First-principles data

When an isolated Al impurity in Ni2HfSb [P63/mmc] is calculated with DFT-r2SCAN (remark: it replaces Sb; with a chemical potential of -0.44 eV for the replaced atom), the heat of solution ΔH_sol from the pure element is -1.02 eV. When a N substitutional on S in LaS2 [Pnma] (4c site (0.1, 0.25, 0.66)) is calculated with DFT-HSE06, the donor level (0/+) above Ev is 0.10 eV, the donor level (0/+) below Ec is 1.20 eV, the acceptor level (−/0) above Ev is 1.16 eV and the acceptor level (−/0) below Ec is 0.14 eV. We ran DFT-r2SCAN on an isolated Ru impurity in delta-AuSn [P63/mmc] (remark: it replaces Au; with a chemical potential of -0.21 eV for the replaced atom) and found that its heat of solution ΔH_sol from the pure element is 0.01 eV. When an Al substitutional on Mg in olivine-type Mg2SiS4 (4a site at x = 0, y = 0, z = 0, growth conditions giving the lowest defect formation energy) is calculated with r²SCAN with HSE06 band edges (remark: further charges may be stable), the formation energy with the Fermi level at midgap is 0.32 eV. When the Pr5Sn3 (10-10) surface [P63/mcm] (outermost layer PrSn, subsurface Pr) is calculated with DFT-r2SCAN, the work function Φ is 3.03 eV. When a neutral vacant B site in Rb3BAs2 [C2/c] (B-rich) is calculated with r²SCAN+rVV10, the formation energy of the unrelaxed defect is 2.44 eV and the variation of the total magnetic moment is 1 Bohr magnetons. We ran r²SCAN with HSE06 band edges on O on Ge's site in zinc-blende GeSi [F-43m] (in the growth that favours it most) and found that its defect formation energy at the valence band maximum (q = 0) is 3.82 eV, its defect formation energy at the valence band maximum (q = -2) is 5.35 eV, its defect formation energy at the valence band maximum (q = -3) is 6.78 eV and its defect formation energy at the valence band maximum (q = -4) is 8.28 eV. When the BaMgH4 (010) surface [Cmcm] (outermost layer 2 H, subsurface Ba, from the bulk band edges) is calculated with DFT-HSE06, the ionisation energy is 5.28 eV. We ran r²SCAN+rVV10 on the (100) surface of HgZn3Se4 [Pmn21] (ending in HgZnSe2 over Se and, on the other side, ending in Se over 2 Zn) and found that its average surface energy is 0.43 J m-2 and its directionally averaged mean tensile surface stress f is 0.3 N/m. We ran r²SCAN on a learned potential's paths on F vacancy migration in Na2MgAlF7 weberite (ion charge: -1, path: the easiest) and found that its migration energy is 0.40 eV. When the Ba3Mn2PtO9 (10-11) surface [R-3m] (outermost layer BaO, subsurface Ba, from the bulk band edges) is calculated with DFT-HSE06, the ionisation energy is 4.44 eV. We ran DFT-r2SCAN on the MgZr6N (-112) surface [P-1] (outermost layer 3 Zr, subsurface MgN) and found that its surface energy γ is 1.52 J m-2. We ran DD-RSH-CAM on S vacancy in In2SeS2 [P-3m1] (remark: further charges may be stable; By its imaginary polar vibration the perfect crystal would distort at 0 K, and these numbers are for the undistorted form) and found that its double donor level (+/2+) above Ev is 1.30 eV, its double donor level (+/2+) below Ec is 0.00 eV, its donor level (0/+) above Ev is 1.30 eV and its donor level (0/+) below Ec is 0.00 eV. When a self-trapped electron in BaGaAlTe4 [P4/nbm] is calculated with r²SCAN+rVV10 (remark: no self-trapped carrier was found), the polaron self-trapping energy is 0.00 eV. We ran r²SCAN+U on a neutral vacant O site in FeSbO2F2 [C2/c] (O-rich) and found that its variation of the total magnetic moment is 0.0 Bohr magnetons. When the (110) surface of TiNb4In [Cmmm] (ending in half a plane of In over Nb) is calculated with DFT-r2SCAN, the surface energy γ is 2.17 J m-2.